Calculated properties

compound & symmetry & theory & cell length a [Å] & lattice parameter c [Å] & experiment \\
\hline
hcp Mg & P63/mmc & revPBE & 3.224 & 5.236 & a = 3.203, c = 5.2 Å (hcp) \\